## Sc4SSe5 [C2/m], Br substituting for Se (site 1 of 3), 1 in 15
DFT-r2SCAN results
substitutional energy: -0.33 eV